First-principles data

Calculations on trigonal tin(IV) sulfide (P$\bar{3}$m1) (1T polytype, in tension along [2-1-10], other stresses relaxed) with r²SCAN+rVV10 (remark: past the first instability in r2SCAN+rVV10) yield a lowest phonon frequency (over a small supercell's wavevectors without the translations, negative if imaginary, at 17.5% tensile strain) of -0.71 THz, a lowest phonon frequency (over a small supercell's wavevectors without the translations, negative if imaginary, at 20% tensile strain) of -2.34 THz and a lowest phonon frequency (over a small supercell's wavevectors without the translations, negative if imaginary, at 22.5% tensile strain) of -3.13 THz.
With HSE06 (partly with r²SCAN force constants) + T-matrix and Boltzmann transport, we obtain for interstitial H in monoclinic ZrO2 (P21/c) (charge +1, no free-carrier scattering, 1e20 defects/cm³) (remark: the same calculation in r2SCAN missed its lab check on dopants that give free carriers; the defect's scattering is probably a little low; the host's anharmonic force constants fit less well than usual) a mean phonon-defect scattering rate (1.5 THz) of 0.31 ns⁻¹, a mean phonon-defect scattering rate (2 THz) of 0.88 ns⁻¹, a mean phonon-defect scattering rate (4 THz) of 25 ns⁻¹, a mean phonon-defect scattering rate (6 THz) of 41 ns⁻¹ and a mean phonon-defect scattering rate (8 THz) of 60 ns⁻¹.
With HSE06 on r²SCAN geometries, we obtain for an O atom (bonded to 4 Zn; 2.99 Å from the defect) at an O vacancy holding two H (charge 0; as two H on metals; the missing O was bonded to 1 Ga and 3 Zn; nearest metals Ga at 1.8 Å, Zn at 2.1 Å, Zn at 2.2 Å, Zn at 3.1 Å and Zn at 3.2 Å) in Ga-Zn-O in the amorphous phase (Ga:Zn at. ratio 1:2) (remark: such values missed their lab check; a learned potential made the glass; includes a lasting rearrangement of the glass) a quadrupole coupling C_Q of ¹⁷O of 1.38 MHz.
Calculations on a shorted capacitor of tetragonal (P42/nmc) Hf0.5Zr0.5O2 (100) between RuAl(110) electrodes (8 cation planes thick, ordered alloy, clamped to the polar phase's lattice, pseudocubic indices, fourfold axis in the plane along the polar phase's long axis, CsCl-type RuAl strained to fit the film, abrupt single-domain model) with r²SCAN+rVV10 (remark: not checked against measurements) yield an out-of-plane zero-field polarization of the structure in the film's middle (counted from cubic fluorite) of 0.7 μC/cm², an electric displacement field in the film's middle of 0.8 μC/cm² and an out-of-plane strain in the film's middle (relative to the bulk at the same in-plane lattice) of 0.1 %.
With HSE06, we obtain for an Au atom occupying a Ga lattice site in gallium(III) arsenide (net spin 1 μB at charge -1 and 0 μB at charge -2) (remark: such values missed their lab check) an emission width at 0 K (electron capture at charge -1) of 0.10 eV and an emission width at 0 K (hole capture at charge -2) of 0.10 eV.
Calculations on one impact of a neutral 35 eV Ar atom on bare p(2×2)-reconstructed Si$_{0.5}$Ge$_{0.5}$(100) surface with buckled dimers (incident along the normal, aimed at a point 0.1 Å from the highest atom, which is Ge, on a line that passes 0.09 Å from Ge at the top and 1.84 Å from Ge 1.7 Å below the top, slab at 0 K, at the moment of the greatest force on the projectile) with PBEsol on r²SCAN geometries (remark: not checked against measurements; one trajectory, not a mean) yield a potential energy (relative to the slab at rest and the projectile far away) of 21.43 eV.
Calculations on Fe_Al at the Al core of the 90° Shockley partial dislocation in cubic aluminium arsenide (F$\bar{4}$3m) (Burgers vector 1/6⟨112⟩, line along ⟨110⟩, glide plane (111), core structure: glide set, with the double-period reconstruction, one defect per 16.1 Å of line) with HSE06 on r²SCAN geometries (remark: the same calculation in r2SCAN missed its lab check in Si) yield a binding energy to the dislocation (positive if they attract, charge 0) of 0.70 eV.
Calculations on CFO adsorbed on Ir(100) with rev-vdW-DF2 (remark: this method missed its lab check) yield a formation energy (against H2O(g), CH4(g), HF(g) and H2(g)) of 1.25 eV.
With r²SCAN on HSE06 geometries, we obtain for an Al atom occupying a Si lattice site paired with an Y atom occupying a Zr lattice site in zircon-type ZrSiO$_{4}$ (charge -1, spin 1/2, about Cs symmetry, nucleus: Zr with 8 O at 2.11 to 2.28 Å, 2.28 Å from the atom with the most spin) (remark: the isotropic part is numerically unsure by about 3 MHz; the isotropic part lacks core polarization; in a test radical the isotropic part was over 25% off the all-electron value) an isotropic ⁹¹Zr hyperfine coupling a of 7.02 MHz.
With r²SCAN+rVV10 on rescaled r²SCAN geometries, we obtain for He trapped at a vacancy of Si in TiSi2 (Cmcm) (the lowest of the inequivalent Si sites, He next to 6 Ti and 6 Si) (remark: not checked against measurements) a binding energy of interstitial He to the vacancy (positive if they attract, without zero-point energy) of 2.39 eV and a binding energy of interstitial He to the vacancy (positive if they attract, with zero-point energy from r2SCAN) of 2.44 eV.
With r²SCAN-D4/SMD//B3LYP-D4, we obtain for the aqueous cleavage of the Si-Si bond of SiH(OH)-Si on an edge of a ten-atom silicon cage capped with H, as on a (100) face (a cluster model of silicon), by water (helped by H$_{3}$PO$_{4}$) (3 further explicit waters, etchant at 1 mol/L, associative path) (remark: this method missed its lab check) a Gibbs energy of the reactant complex relative to the separated reactants (25 °C) of 5.0 kJ/mol, a Gibbs energy of the first intermediate relative to the separated reactants (adduct, 25 °C) of 73.4 kJ/mol, a Gibbs energy of the second transition state relative to the separated reactants (Si-Si breaks, 25 °C) of 92.8 kJ/mol, a Gibbs energy of the second intermediate relative to the separated reactants (with the bond broken and a new group on the center, 25 °C) of 65.5 kJ/mol, a Gibbs energy of the third transition state relative to the separated reactants (2 H transfers, 25 °C) of 55.9 kJ/mol and a Gibbs energy of the product complex relative to the separated reactants (25 °C) of -47.2 kJ/mol.
Calculations on an Ag atom occupying a Zn lattice site paired with an interstitial H atom in zinc(II) oxide (charge +1, spin 1/2, about Cs symmetry, nucleus: O with 3 Zn at 1.94 to 2.01 Å and 1 Ag at 2.02 Å, 2.02 Å from the atom with the most spin, mean of 2 alike) with HSE06 (remark: sensitive to the k-mesh) yield a net p spin on the atom (in its PAW sphere) of 0.126 electrons.
With transition-state theory with Eckart tunneling on r²SCAN-D4//ωB97X-D3(BJ), we obtain for the gas-phase protolysis Ti(CH3)2Cp2 + HCOOH → Ti(HCOO)(CH3)2Cp + CpH (remark: the same calculation in ωB97M-V missed its lab check on rates; part of the path wasn't followed, so the barrier may be higher) a log10 of the rate constant in cm³ molecule⁻¹ s⁻¹ (100 °C, high-pressure limit) of -23.9, a log10 of the rate constant in cm³ molecule⁻¹ s⁻¹ (200 °C, high-pressure limit) of -22.1, a log10 of the rate constant in cm³ molecule⁻¹ s⁻¹ (300 °C, high-pressure limit) of -20.8 and a log10 of the rate constant in cm³ molecule⁻¹ s⁻¹ (400 °C, high-pressure limit) of -19.8.
With r2SCAN, we obtain for Ti migration by the vacancy mechanism in IrAl (Pm-3m) (on Al's site, paired with a vacancy of Al) a Bader charge of Ti (in the lowest state) of 1.62 e, a magnetic moment of Ti (in the lowest state) of 0 μB, a relaxation volume (in the lowest state) of -4.0 Å³, a shortest Ti-Ir distance (in the lowest state) of 2.58 Å and a shortest Ti-Al distance (in the lowest state) of 2.99 Å.
With RPBE-D3(0) on r²SCAN+rVV10 geometries, we obtain for one He atom on free-standing graphene with a 16-atom hole (four rings, fused as in pyrene) whose 10 rim atoms are replaced by O (remark: r2SCAN+rVV10 missed its lab check on the few such cases measured) an adsorption energy (in its physisorption well, negative if bound) of -0.023 eV.
With HSE06, we obtain for N_O near the a-Al$_{2}$O$_{3}$/a-InGaZn$_{4}$O$_{7}$ interface (2.3 Å into the amorphous Al2O3 from interface 1, at a site bonded to 4 Al) (remark: one site in one model; includes a wider rearrangement of the stack; not converged with the cell's size; its depth differs with its charge; this method missed its lab check) an effective correlation energy U (charge +3) of 0.41 eV, an effective correlation energy U (charge +2) of -0.73 eV and an effective correlation energy U (charge +1) of 0.17 eV.
With binary-encounter-Bethe (BEB) theory on G0W0 levels//ωB97X-D3(BJ), we obtain for gaseous MoCl(PMe3) (name: chloro(trimethylphosphine)molybdenum) (remark: not checked against measurements) a total electron-impact ionization cross section at 8 eV of 0.218 Å², a total electron-impact ionization cross section at 10 eV of 1.30 Å², a total electron-impact ionization cross section at 12 eV of 3.19 Å², a total electron-impact ionization cross section at 15 eV of 6.33 Å², a total electron-impact ionization cross section at 20 eV of 11.8 Å² and a total electron-impact ionization cross section at 30 eV of 18.8 Å².
With PBEsol on rescaled r²SCAN geometries, we obtain for the Ni-Cl complex formed by replacing two Cu atoms with one Ni and one Cl in cubic copper (Fm$\bar{3}$m) (108-site supercell) (remark: the same calculation in r2SCAN missed its lab check on indium's pairs in Cu and Ag) a binding energy (of the most stable configuration found, positive if they attract) of 0.027 eV.
Calculations on a surface Ge atom (bonded to H and 3 Ge; 0.4 Å below the adsorbate-free surface's top heavy atom) beside reacted HI (split into I (on Ge) and H (on Ge)) on bare Ge(100), with buckled dimers (p(2×2)) (coverage 0.78 per nm²) with PBEsol ΔSCF on r²SCAN+rVV10 geometries (remark: its lab check passed, but had no case like this; a 3p hole stands in for the 3d one; other products may be lower) yield a core-level Ge 3d5/2 binding energy (from the vacuum level of the adsorbate-free surface, calibrated to one measured line) of 33.99 eV and a core-level Ge 3d5/2 binding-energy shift (relative to the substrate's own line) of 0.17 eV.
Calculations on heavily titanium-doped germanium (Fd-3m, 3.12% of sites substituted, 1.4×10²¹ cm⁻³) (periodic array of neutral dopants, at the undoped r2SCAN lattice, no spin-orbit coupling, conduction band edge taken at L) with TASK on r²SCAN geometries (remark: not checked against measurements) yield a mean energy of the Ti d level in the conduction band (above the valence band edge) of 1.35 eV, a bottom of the Ti d level in the conduction band (above the valence band edge) of 0.87 eV, a top of the Ti d level in the conduction band (above the valence band edge) of 1.93 eV, a filling of the Ti d level in the conduction band of 0.0 % and a share on Ti of the Ti d level in the conduction band of 64 %.
With optB88-vdW//rev-vdW-DF2, we obtain for Al(CH$_{3}$CH(CH$_{2}$)CH$_{3}$)2Cl* decomposition to Al(CH$_{3}$CH(CH$_{2}$)CH$_{3}$)2* + Cl* on the Al termination of NiAl(100) (remark: the same calculation in rev-vdW-DF2 missed its lab check) an activation barrier from the adsorbed reactant of 0.21 eV and an energy of the transition state relative to the gas-phase reactant of -2.19 eV.
Calculations on Ba-substituted m-phase ZrO$_{2}$ (P21/c) with a Ba cation fraction of 6.25% and a compensating O-vacancy fraction of 3.12% (clamped to the polar phase's (111) plane at 0% biaxial strain, in its own lowest orientation, one quasi-random Zr30Ba2O62 cell) with LDA (remark: not checked against measurements; the monoclinic phase is strongly distorted) yield an energy relative to the polar Pca21 film of 47.1 meV per formula unit.
With r²SCAN on HSE06 geometries, we obtain for interstitial Mo in alpha-Al2O3 (R-3c) (charge +2, spin 1, about S6 symmetry, nucleus: O with 4 Al at 1.81 to 1.98 Å, 4.47 Å from the atom with the most spin, mean of 6 alike) a quadrupole coupling eQVzz/h of ¹⁷O of 2.11 MHz and a net spin on the atom (in its Voronoi cell) of 0.001 electrons.
With HSE06, we obtain for F on O's site in amorphous In-Ga-Zn oxide (In:Ga:Zn = 3:1:2) (at an O site originally bonded to Ga at 1.80 Å, In at 2.07 Å, In at 2.24 Å) (remark: a learned potential made the glass; not checked against measurements; one site in one model) a Fermi level, counted upwards from the conduction band minimum, at which the ion takes two electrons and parts into a neutral O vacancy and a distant ion (charge +1) of 0.36 eV.